{"formula": "BiGaO2S", "sg": "P4mm", "xc": "r²SCAN", "static permittivity": 29}
{"formula": "TiF4", "sg": "P-1", "xc": "r²SCAN and r²SCAN+rVV10", "static permittivity": 6}
{"formula": "KSr4(BO3)3", "sg": "Ama2", "xc": "r²SCAN", "static permittivity": 10}
{"formula": "SrNi2(PO4)2", "sg": "P-1", "xc": "r²SCAN+U and HSE06", "static permittivity": 8}
{"formula": "CsPrMo2O8", "sg": "Pccm", "xc": "r²SCAN", "static permittivity": 10}
{"formula": "Ba4Hf3O10", "sg": "I4/mmm", "xc": "r²SCAN", "static permittivity": 32}
{"formula": "MgCrTi(PO4)3", "sg": "R3c", "xc": "r²SCAN+U and HSE06", "static permittivity": 9}
{"formula": "La2SF4", "sg": "P42/mnm", "xc": "r²SCAN", "static permittivity": 15}
{"formula": "scheelite-type strontium chromate", "xc": "r²SCAN", "static permittivity": 11}
{"formula": "Ba2ZnAsP", "sg": "Pmmn", "xc": "r²SCAN and r²SCAN+rVV10", "static permittivity": 20}
{"formula": "NH4GdP4O12", "sg": "C2/c", "xc": "r²SCAN and HSE06", "static permittivity": 7}
{"formula": "Bi3Al5O12", "sg": "Ia-3d", "xc": "r²SCAN", "static permittivity": 35}